Relaxed structures from a DFT study of these cases:
- an O vacancy with added H near the interface of amorphous HfO2 on amorphous InGaZnO4
- an O vacancy near the interface of amorphous HfO2 on amorphous InGaZnO4

They can include metastable forms and reference structures, such as a clean host or a free molecule. Learned potentials proposed many of the starting structures, and made any amorphous part.

A periodic cell (Ga20HHf40In20O159Zn20, charge +3), relaxed in HSE06:
260
Lattice="11 0 0 0 11 0 0 0 26.3517" pbc="T T T"
Zn 6.985 5.135 0.056
In 1.675 9.45 0.08
O 6.017 8.352 0.219
O 5.291 10.907 0.363
Ga 0.891 4.13 0.645
O 3.395 8.313 0.553
O 3.657 5.209 0.938
O 0.358 5.818 0.873
Zn 5.462 1.776 0.971
In 8.888 2.493 1.023
O 0.019 8.344 1.04
O 7.955 9.652 1.419
O 8.965 6.944 1.579
Zn 7.186 7.707 1.637
In 10 10.1 1.61
In 4.783 9.504 1.775
O 6.929 5.288 1.963
O 1.095 10.323 2.037
Zn 7.428 0.4 2.102
Zn 3.394 3.721 2.11
In 2.119 1.074 2.188
O 6.961 2.375 2.177
O 1.395 3.253 2.239
O 3.995 1.919 2.274
Ga 0.335 7.019 2.295
In 3.72 6.53 2.549
O 9.395 0.954 2.613
O 9.374 3.817 2.671
Ga 8.646 5.531 2.733
O 5.446 7.73 2.831
O 1.948 7.616 2.922
Zn 6.109 3.924 3.1
O 3.423 10.32 3.131
O 6.047 10.775 3.269
Ga 1.829 9.405 3.549
O 4.337 4.575 3.587
O 10.485 6.118 3.658
In 0.197 3.994 3.838
O 10.276 9.344 3.787
Zn 4.461 0.818 3.971
Zn 8.434 2.467 4.055
O 1.355 0.869 4.188
O 7.966 6.075 4.457
In 10.356 0.353 4.619
In 5.796 7.309 4.842
In 9.312 7.77 4.757
Ga 6.921 10.4 4.837
O 6.914 3.385 4.923
O 3.646 6.647 4.854
O 7.394 8.675 5.016
O 10.162 2.677 5.123
O 8.257 0.65 5.266
O 3.807 2.124 5.399
O 1.423 4.067 5.441
O 1.993 9.223 5.362
In 3.468 4.468 5.523
O 5.565 0.116 5.855
Ga 7.419 4.912 5.856
In 2.128 0.789 6.122
Zn 5.568 2.2 6.108
Ga 3.001 7.845 6.075
O 5.842 5.746 6.211
O 0.127 10.829 6.503
O 10.053 7.6 6.636
O 4.785 8.399 6.555
Ga 0.02 3.263 6.769
Zn 0.551 8.869 6.911
Ga 8.138 1.122 7.107
Ga 4.891 10.12 7.261
O 8.437 4.97 7.37
O 1.959 7.446 7.488
O 1.187 2.015 7.603
O 6.727 2.223 7.585
O 3.464 4.574 7.581
O 3.16 10.659 7.58
O 9.479 2.308 7.718
O 0.121 4.824 7.748
Ga 9.848 6.164 7.737
Zn 5.646 6.966 7.731
O 8.689 10.673 8.061
Zn 1.868 5.615 8.171
In 10.608 0.541 8.482
O 7.292 7.367 8.647
O 5.933 10.476 8.668
In 8.003 3.491 8.908
O 0.681 9.609 8.866
Zn 2.215 2.332 9.171
In 7.65 9.291 9.196
Ga 2.487 10.015 9.228
Ga 4.394 4.541 9.256
O 4.629 6.455 9.267
Zn 5.671 1.337 9.374
O 10.271 6.808 9.447
O 4.133 2.684 9.5
O 6.271 4.521 9.943
O 3.759 8.928 9.954
O 2.505 5.438 10.146
Ga 10.953 8.457 10.148
O 2.289 0.499 10.227
O 7.328 1.952 10.216
O 10.225 1.038 10.433
In 6.441 6.676 10.514
Ga 3.242 7.173 10.53
O 9.319 9.19 10.635
O 9.038 4.039 10.658
Ga 9.706 5.751 10.854
O 1.535 2.751 10.95
O 6.549 8.865 10.999
O 1.489 7.979 11.077
O 5.159 0.614 11.18
Ga 4.947 9.81 11.175
In 8.451 0.666 11.366
Zn 0.797 0.679 11.548
In 3.559 1.839 11.549
Zn 6.939 3.413 11.644
Ga 1.827 4.412 11.639
O 8.237 6.516 11.621
O 0.083 5.184 11.915
O 4.646 6.789 11.858
O 3.651 3.916 12.078
In 9.929 3.253 12.47
In 8.643 8.522 12.567
O 0.416 10.024 12.573
Ga 4.567 5.25 12.831
O 4.246 9.406 12.81
O 8.053 2.202 12.867
Ga 1.122 8.376 12.963
O 6.273 4.555 13.128
O 8.233 10.573 13.072
O 10.951 1.643 13.197
O 2.836 1.036 13.33
O 10.455 7.512 13.296
O 2.038 6.76 13.492
Zn 5.533 8.213 13.491
O 1.366 4.001 13.561
Zn 7.793 5.851 13.656
O 7.268 7.684 13.805
O 9.432 4.655 13.966
Zn 10.455 10.824 13.986
Hf 0.272 5.736 14.098
Zn 3.322 10.323 14.213
Hf 1.605 2.199 14.403
O 4.262 5.538 14.649
Hf 7.632 1.029 14.668
O 1.865 8.899 14.807
O 5.839 2.328 15.073
Hf 2.981 7.119 15.291
O 4.685 8.195 15.282
O 9.208 0.035 15.447
Hf 5.671 4.288 15.357
O 0.846 0.359 15.59
O 7.308 5.304 15.644
O 8.646 2.46 15.757
O 3.063 2.692 15.804
O 6.312 10.929 15.756
O 0.346 2.875 15.861
O 1.663 5.61 15.875
O 10.229 6.079 15.868
O 3.756 10.674 16.103
Hf 9.112 4.416 16.178
Hf 4.646 1.372 16.483
Hf 10.232 1.331 16.687
Hf 5.642 9.221 16.709
Hf 1.151 9.672 16.718
O 7.352 8.256 16.859
O 2.283 7.836 17.149
O 10.687 8.269 17.124
O 5.377 4.338 17.317
Hf 1.781 3.421 17.37
Hf 0.545 6.416 17.44
O 10.773 4.306 17.629
O 4.93 7.466 17.866
O 10.35 10.626 17.878
O 8.21 4.732 17.958
Hf 8.89 8.883 18.005
O 5.811 1.516 18.097
Hf 6.532 6.171 18.109
O 0.99 1.857 18.319
O 3.415 2.367 18.276
O 2.188 10.234 18.288
O 9.283 2.041 18.366
O 2.004 5.159 18.567
O 5.002 9.925 18.603
O 7.842 10.495 18.627
Hf 3.4 8.492 18.975
O 7.929 7.312 19.101
Hf 5.152 3.288 19.174
Hf 9.649 3.888 19.304
O 10.485 6.074 19.283
Hf 2.431 0.887 19.547
Hf 9.43 0.498 19.665
O 5.659 5.383 19.682
O 1.521 7.736 19.686
Hf 6.143 0.226 19.751
O 9.849 8.8 19.901
O 6.754 2.646 20.219
O 4.446 1.298 20.356
Hf 1.245 5.713 20.379
O 0.298 0.23 20.559
O 8.504 4.934 20.578
O 2.784 9.958 20.598
O 0.32 3.955 20.693
Hf 9.134 6.888 20.67
O 4.084 7.611 20.659
O 4.004 3.858 20.777
O 9.464 2.289 20.855
O 7.92 0.098 21.019
Hf 0.65 9.167 20.967
O 2.11 1.955 21.302
O 5.801 9.805 21.439
Hf 4.483 5.736 21.564
Hf 7.535 3.569 21.825
O 10.972 6.883 21.759
Hf 0.227 2.183 21.88
O 2.378 5.893 22.039
O 7.873 7.696 22.07
Hf 3.968 2.313 22.228
Hf 3.933 9.223 22.191
O 6.278 5.176 22.311
O 10.07 9.402 22.41
Hf 7.577 9.692 22.417
O 1.881 8.631 22.556
O 3.966 0.225 22.769
O 6.029 2.46 22.876
O 8.601 5.189 23.036
O 4.769 7.266 23.114
O 3.966 4.246 23.256
O 8.594 2.656 23.384
Hf 1.233 6.918 23.384
O 0.416 0.706 23.473
O 0.243 3.229 23.63
Hf 7.09 6.524 23.578
O 8.395 10.811 23.973
O 3.004 1.992 24.143
O 6.677 8.569 24.165
Hf 10.299 10.114 24.229
O 6.081 0.18 24.402
Hf 9.588 4.214 24.404
O 3.761 9.365 24.44
Hf 7.104 1.925 24.546
O 10.865 5.879 24.581
Hf 4.106 0.336 24.79
O 2.824 6.377 24.926
O 0.55 8.4 24.854
Hf 1.108 1.778 25.051
Hf 3.969 4.234 25.164
O 5.577 5.759 25.17
Hf 4.622 7.696 25.18
O 8.309 6.214 25.318
O 9.078 8.915 25.501
O 5.309 2.708 25.605
O 8.027 3.573 25.726
Hf 7.23 9.927 25.709
H 2.415 6.377 25.804
O 2.162 3.512 25.879
O 10.957 0.078 26.004
Hf 9.999 7.174 25.968
O 2.489 0.482 26.207
O 10.619 2.995 26.211
O 7.841 0.932 26.321

A periodic cell (Ga20HHf40In20O159Zn20, charge +3), relaxed in HSE06:
260
Lattice="11 0 0 0 11 0 0 0 26.3517" pbc="T T T"
Zn 6.985 5.131 0.002
O 5.991 8.338 0.11
In 1.684 9.436 0.119
O 5.278 10.946 0.381
H 2.804 5.872 0.502
Ga 0.828 4.203 0.631
O 3.361 8.309 0.64
Zn 5.426 1.855 0.912
O 0.333 5.893 0.935
In 8.862 2.557 0.977
O 10.97 8.412 1.06
O 3.396 5.476 1.165
O 7.883 9.697 1.434
In 9.929 10.241 1.405
O 8.919 6.984 1.541
Zn 7.127 7.737 1.571
In 4.744 9.553 1.774
O 6.88 5.342 1.923
O 0.991 10.429 1.948
Zn 7.355 0.459 2.078
In 2.091 1.111 2.115
O 6.918 2.443 2.128
O 3.939 2.029 2.203
O 1.308 3.293 2.243
Zn 3.236 3.804 2.221
Ga 0.272 7.125 2.34
O 9.331 0.997 2.602
O 9.317 3.877 2.658
Ga 8.584 5.594 2.716
In 3.602 6.749 2.804
O 5.42 7.816 2.872
Zn 6.061 3.982 3.073
O 1.82 7.78 3.054
O 3.325 10.401 3.061
O 5.981 10.86 3.29
O 4.287 4.656 3.585
Ga 1.614 9.612 3.628
O 10.411 6.179 3.67
In 0.128 4.069 3.834
Zn 4.382 0.885 3.907
O 10.435 9.367 3.869
Zn 8.392 2.504 4.01
O 1.328 0.748 4.165
O 7.907 6.138 4.456
In 10.291 0.408 4.615
In 9.331 7.824 4.774
Ga 6.883 10.463 4.833
O 6.875 3.423 4.885
O 3.638 6.709 4.934
In 5.864 7.36 4.87
O 7.431 8.756 4.99
O 10.147 2.696 5.099
O 8.224 0.707 5.256
O 3.772 2.122 5.366
O 1.403 4.105 5.402
O 2.075 9.374 5.435
In 3.444 4.483 5.541
Ga 7.393 4.926 5.844
O 5.583 0.142 5.927
In 2.107 0.698 6.127
Zn 5.53 2.203 6.098
Ga 3.021 7.949 6.129
O 5.821 5.77 6.21
O 0.07 10.837 6.506
O 4.821 8.437 6.589
O 10.039 7.616 6.66
Ga 0.014 3.262 6.756
Zn 0.531 8.891 6.932
Ga 8.101 1.152 7.108
Ga 4.907 10.15 7.321
O 8.42 4.981 7.353
O 1.946 7.48 7.494
O 1.185 2.01 7.572
O 6.7 2.273 7.565
O 3.441 4.588 7.586
O 3.178 10.69 7.647
O 9.463 2.324 7.709
O 0.116 4.832 7.725
Ga 9.834 6.165 7.74
Zn 5.634 6.962 7.748
O 8.642 10.692 8.053
Zn 1.85 5.643 8.174
In 10.572 0.547 8.476
O 7.281 7.363 8.659
O 5.912 10.493 8.757
In 7.972 3.514 8.901
O 0.669 9.618 8.879
Zn 2.167 2.329 9.176
In 7.64 9.289 9.204
Ga 4.344 4.558 9.281
O 4.606 6.472 9.275
Ga 2.473 10.022 9.267
Zn 5.624 1.366 9.412
O 4.09 2.698 9.523
O 10.265 6.795 9.453
O 6.234 4.529 9.956
O 3.743 8.938 9.997
O 2.507 5.427 10.149
O 7.302 1.968 10.191
Ga 10.943 8.454 10.152
O 2.249 0.509 10.253
O 10.202 1.025 10.427
In 6.417 6.675 10.532
Ga 3.232 7.172 10.557
O 9.301 9.169 10.618
O 9.014 4.038 10.66
O 1.488 2.771 10.948
Ga 9.686 5.749 10.865
O 6.54 8.851 11.014
O 1.475 7.961 11.079
O 5.123 0.639 11.227
Ga 4.955 9.825 11.188
In 8.416 0.683 11.343
Zn 0.759 0.644 11.573
In 3.502 1.857 11.567
Zn 6.917 3.425 11.642
O 8.214 6.504 11.636
Ga 1.792 4.419 11.659
O 0.064 5.188 11.922
O 4.631 6.776 11.876
O 3.592 3.921 12.142
In 9.905 3.243 12.473
In 8.611 8.497 12.544
O 0.342 9.962 12.549
O 4.276 9.414 12.835
O 7.982 2.184 12.854
Ga 4.554 5.245 12.86
Ga 1.092 8.327 12.966
O 8.131 10.547 13.006
O 6.265 4.548 13.143
O 10.833 1.578 13.19
O 2.695 1.013 13.287
O 10.425 7.48 13.314
O 2.04 6.691 13.46
O 1.246 3.925 13.593
Zn 5.553 8.248 13.553
Zn 7.796 5.841 13.727
O 7.277 7.679 13.85
Zn 10.318 10.743 13.934
O 9.421 4.621 13.982
Hf 0.259 5.718 14.123
Zn 3.27 10.319 14.164
Hf 1.48 2.123 14.436
Hf 7.467 0.973 14.607
O 4.299 5.514 14.69
O 1.862 8.834 14.755
O 5.698 2.252 15.046
Hf 3.006 7.095 15.272
Hf 5.703 4.227 15.361
O 4.714 8.192 15.351
O 9.012 10.907 15.38
O 0.697 0.297 15.524
O 8.488 2.368 15.7
O 7.355 5.216 15.682
O 6.123 10.825 15.712
O 2.922 2.617 15.816
O 0.16 2.786 15.91
O 1.672 5.623 15.851
O 10.233 6.011 15.907
O 3.379 10.717 16.068
Hf 9.189 4.285 16.18
Hf 4.529 1.26 16.476
Hf 10.045 1.168 16.575
Hf 1.284 9.686 16.684
Hf 5.823 9.052 16.778
O 7.479 8.022 16.923
O 2.393 7.815 17.143
O 10.802 8.231 17.137
O 5.392 4.282 17.311
Hf 1.749 3.331 17.429
Hf 0.608 6.378 17.456
O 10.857 4.303 17.644
O 10.406 10.57 17.831
O 5.065 7.394 17.927
O 5.814 1.451 18.027
O 8.296 4.609 17.958
Hf 6.706 6.085 18.119
Hf 9.014 8.729 18.097
O 3.432 2.257 18.23
O 9.302 1.974 18.297
O 2.215 10.186 18.341
O 5.048 9.894 18.531
O 0.992 1.902 18.554
O 2.07 5.091 18.575
O 7.901 10.356 18.565
Hf 3.497 8.451 18.981
Hf 5.162 3.206 19.095
O 8.076 7.156 19.174
Hf 9.777 3.784 19.294
O 10.562 6.031 19.337
Hf 9.578 0.422 19.611
Hf 2.458 0.805 19.598
Hf 6.233 0.22 19.701
O 5.803 5.26 19.707
O 1.628 7.681 19.686
O 9.943 8.746 19.949
O 6.756 2.487 20.151
O 4.464 1.231 20.332
Hf 1.343 5.687 20.401
O 8.571 4.774 20.541
O 0.405 0.109 20.581
O 2.887 9.87 20.618
O 4.046 3.817 20.703
O 4.212 7.569 20.677
O 9.612 2.183 20.768
O 0.369 3.967 20.779
Hf 9.226 6.702 20.842
O 8.019 0.122 20.905
Hf 0.739 9.05 21.002
O 2.15 1.924 21.328
O 5.886 9.868 21.42
Hf 4.589 5.679 21.514
Hf 7.444 3.536 21.691
O 0.112 6.923 21.783
Hf 0.282 2.184 21.888
O 7.816 7.739 21.887
O 2.496 5.895 22.038
Hf 4.009 2.255 22.173
Hf 4.063 9.2 22.205
Hf 7.75 9.735 22.339
O 6.375 5.16 22.356
O 9.996 9.41 22.454
O 1.992 8.599 22.615
O 3.948 0.205 22.788
O 6.047 2.379 22.807
O 8.839 5.556 22.868
O 4.045 4.2 23.108
O 8.566 2.853 23.247
O 4.973 7.276 23.162
O 0.49 0.731 23.479
Hf 7.148 6.693 23.497
Hf 1.406 6.889 23.494
O 0.235 3.269 23.635
O 8.444 0.007 23.923
O 7.002 8.701 24.048
O 3.061 2.085 24.166
Hf 10.309 10.203 24.234
Hf 9.572 4.376 24.281
O 6.08 0.212 24.426
Hf 7.169 1.928 24.476
O 3.865 9.324 24.469
O 10.919 5.927 24.638
Hf 4.108 0.331 24.789
O 2.869 6.271 24.886
O 0.57 8.473 24.879
Hf 3.938 4.174 24.982
Hf 1.087 1.851 25.064
Hf 4.457 7.534 25.23
O 5.47 5.665 25.273
O 8.311 6.257 25.252
O 5.354 2.729 25.536
O 8.06 3.62 25.627
O 9.132 9.062 25.589
Hf 7.195 9.957 25.682
O 10.867 0.277 25.98
O 2.198 3.551 25.979
Hf 10.008 7.236 25.974
O 2.455 0.464 26.151
O 10.599 3.083 26.186
O 7.843 0.972 26.311

A periodic cell (Ga20HHf40In20O159Zn20, charge +2, net moment 1 μB), relaxed in HSE06:
260
Lattice="11 0 0 0 11 0 0 0 26.3517" pbc="T T T"
O 7.818 0.941 0.038
O 6.049 8.328 0.127
In 1.751 9.351 0.199
O 4.443 5.569 0.338
O 5.197 10.989 0.469
Ga 1.026 4.309 0.679
O 3.371 8.171 0.673
In 9.343 2.234 0.782
O 0.135 5.852 0.949
Zn 5.295 1.939 0.957
O 0.03 8.275 1.131
O 7.734 9.65 1.525
Zn 7.103 7.576 1.645
O 7.072 5.407 1.824
In 4.771 9.454 1.765
In 9.777 9.89 1.76
In 2 1.101 1.868
O 0.847 10.421 1.851
Zn 7.228 0.487 2.015
In 3.694 6.363 2.049
O 1.186 3.135 2.152
O 3.804 2.046 2.266
O 6.726 2.386 2.291
Ga 0.134 6.97 2.441
O 8.954 7.267 2.398
O 9.285 0.928 2.564
O 9.291 3.712 2.685
O 5.331 7.659 2.749
Ga 8.646 5.456 2.849
Zn 6.064 4.064 2.927
O 3.21 10.336 2.878
Zn 3.019 3.546 3.159
O 1.653 7.824 3.194
O 5.89 10.76 3.359
O 4.462 4.838 3.571
Ga 1.536 9.756 3.614
Zn 4.261 0.763 3.769
Zn 8.142 2.432 3.814
O 10.515 5.93 3.84
In 0.137 3.918 3.863
H 2.15 7.387 3.926
O 10.285 9.419 3.872
O 1.235 0.687 4.107
O 7.829 5.96 4.523
In 10.205 0.475 4.629
In 9.145 7.749 4.617
O 1.995 4.043 4.716
In 5.632 7.334 4.748
Ga 6.87 10.4 4.842
O 3.45 6.957 4.929
O 6.743 3.333 4.971
O 7.261 8.647 4.962
O 8.171 0.724 5.196
O 10.222 2.666 5.21
O 3.741 1.665 5.376
O 1.99 9.458 5.443
In 3.585 4.971 5.616
Ga 7.236 4.851 5.874
In 2.004 0.666 6.131
Zn 5.409 2.194 6.051
O 5.644 5.782 6.192
O 5.981 0.114 6.291
Ga 2.957 8.125 6.257
O 9.891 7.59 6.539
O 10.948 10.809 6.511
O 4.763 8.505 6.66
Zn 0.358 8.863 6.866
Ga 10.637 3.095 6.967
Ga 7.734 1.023 7.088
O 0.041 4.818 7.441
O 8.279 4.941 7.388
O 1.806 7.492 7.495
Ga 4.887 10.186 7.453
O 1.005 1.972 7.612
O 3.303 4.598 7.601
Ga 9.717 6.136 7.619
O 6.471 2.303 7.657
O 3.119 10.659 7.675
O 9.185 2.213 7.764
Zn 5.569 7.01 7.751
O 8.451 10.62 8.032
Zn 1.708 5.644 8.169
In 10.37 0.433 8.461
O 7.201 7.327 8.686
In 7.78 3.498 8.934
O 0.567 9.583 8.854
O 5.76 10.459 9
Zn 2.017 2.3 9.19
Ga 4.195 4.575 9.307
O 4.515 6.484 9.262
O 10.236 6.694 9.349
In 7.554 9.242 9.268
Ga 2.361 10.014 9.275
Zn 5.484 1.42 9.46
O 3.93 2.715 9.541
O 6.094 4.521 10.006
O 3.634 8.936 10.011
O 2.409 5.422 10.132
Ga 10.879 8.361 10.088
O 2.137 0.5 10.266
O 7.164 1.983 10.265
O 10.076 0.952 10.409
O 8.976 3.994 10.613
In 6.327 6.642 10.56
Ga 3.154 7.172 10.561
O 9.254 9.059 10.596
Ga 9.606 5.713 10.804
O 1.354 2.782 10.961
O 1.387 7.93 11.062
O 6.465 8.811 11.065
Ga 4.897 9.858 11.131
O 5.018 0.682 11.289
In 8.309 0.71 11.379
Zn 0.639 0.626 11.565
In 3.375 1.867 11.581
O 8.162 6.476 11.615
Zn 6.791 3.399 11.7
Ga 1.7 4.43 11.666
O 10.981 5.216 11.907
O 4.543 6.755 11.872
O 3.495 3.935 12.146
In 9.854 3.26 12.476
In 8.581 8.478 12.546
O 0.261 9.952 12.548
O 4.226 9.425 12.797
O 7.924 2.199 12.887
Ga 4.466 5.244 12.886
Ga 1.037 8.332 12.957
O 8.051 10.53 13.003
O 10.758 1.575 13.186
O 6.191 4.562 13.158
O 2.61 1.019 13.302
O 10.373 7.494 13.346
O 1.994 6.697 13.427
Zn 5.526 8.29 13.513
O 1.152 3.926 13.591
Zn 7.753 5.834 13.752
O 7.231 7.668 13.839
O 9.37 4.623 13.995
Zn 10.278 10.732 13.954
Hf 0.207 5.739 14.127
Zn 3.245 10.332 14.143
Hf 1.41 2.125 14.457
Hf 7.412 0.973 14.62
O 4.249 5.516 14.712
O 1.833 8.854 14.726
O 5.648 2.259 15.053
Hf 2.98 7.136 15.246
O 4.704 8.207 15.324
Hf 5.666 4.236 15.383
O 8.955 10.887 15.377
O 0.65 0.307 15.509
O 8.428 2.357 15.719
O 7.33 5.215 15.712
O 6.078 10.828 15.706
O 2.862 2.609 15.83
O 1.632 5.674 15.804
O 0.085 2.777 15.928
O 10.19 6.011 15.917
O 3.329 10.735 16.049
Hf 9.183 4.264 16.198
Hf 4.512 1.255 16.498
Hf 9.989 1.147 16.57
Hf 1.306 9.723 16.696
Hf 5.842 9.032 16.762
O 7.518 8.044 16.919
O 2.405 7.845 17.119
O 10.812 8.249 17.126
O 5.369 4.258 17.314
Hf 0.603 6.397 17.431
Hf 1.754 3.324 17.467
O 10.881 4.321 17.64
O 10.461 10.588 17.823
O 5.1 7.393 17.897
O 5.838 1.444 18.017
O 8.313 4.595 17.977
Hf 6.753 6.091 18.113
Hf 9.045 8.74 18.116
O 3.462 2.248 18.238
O 9.338 1.975 18.306
O 2.245 10.227 18.344
O 2.107 5.116 18.528
O 5.094 9.9 18.507
O 7.959 10.385 18.559
O 1.026 1.952 18.652
Hf 3.545 8.471 18.982
Hf 5.212 3.189 19.108
O 8.133 7.155 19.165
Hf 9.827 3.783 19.301
O 10.597 6.077 19.315
Hf 9.65 0.418 19.629
Hf 2.542 0.812 19.646
Hf 6.298 0.227 19.714
O 5.845 5.259 19.67
O 1.673 7.726 19.664
O 9.984 8.852 19.97
O 6.827 2.466 20.134
O 4.539 1.234 20.348
Hf 1.391 5.724 20.347
O 0.485 0.143 20.608
O 8.665 4.772 20.585
O 4.269 7.57 20.644
O 2.972 9.881 20.6
O 4.155 3.796 20.742
O 0.438 3.992 20.727
O 9.663 2.197 20.778
O 8.094 0.139 20.909
Hf 9.275 6.71 20.872
Hf 0.81 9.08 21.006
O 2.256 1.954 21.36
O 5.97 9.891 21.423
Hf 4.695 5.673 21.527
Hf 7.527 3.494 21.694
O 0.187 6.989 21.728
Hf 0.373 2.207 21.849
O 7.878 7.796 21.829
O 2.571 5.878 21.955
Hf 4.112 2.282 22.25
Hf 4.172 9.174 22.21
O 6.531 5.175 22.251
Hf 7.863 9.75 22.357
O 2.086 8.639 22.588
O 10.048 9.506 22.56
O 4.011 0.17 22.816
O 6.152 2.346 22.83
O 8.977 5.678 22.919
O 4.193 4.234 23.147
O 5.085 7.335 23.085
O 8.644 2.94 23.293
O 0.602 0.794 23.45
Hf 1.566 6.899 23.402
Hf 7.268 6.681 23.515
O 0.348 3.348 23.55
O 8.484 0.109 23.953
O 7.231 8.696 24.094
O 3.221 2.085 24.232
Hf 9.691 4.418 24.347
Hf 10.354 10.399 24.317
O 6.108 0.215 24.527
Hf 7.246 1.939 24.539
O 3.957 9.225 24.527
O 0.115 6.005 24.563
O 2.987 6.274 24.673
Hf 4.125 0.214 24.814
O 5.973 5.78 24.871
O 0.643 8.628 24.888
Hf 1.172 2.034 24.984
Hf 4.076 4.232 25.092
Hf 4.597 7.356 25.238
O 8.59 6.251 25.392
O 5.547 2.872 25.628
O 8.241 3.522 25.689
Hf 7.248 9.934 25.742
Hf 10.246 7.305 25.841
O 9.271 9.224 25.771
O 10.74 0.822 25.918
O 10.763 3.384 26.04
O 2.338 3.613 25.997
O 2.392 0.397 26.112
Zn 7.054 4.986 26.29
